Formula  Space group  System  Method  Result
Zr2Zn3Al  Pmm2  -  RPBE  adsorption energy of N by RPBE -1.72 eV
KMgBi  P4/nmm  (100) surface plane  r²SCAN  adsorption energy of whole H2 in r2SCAN -0.07 eV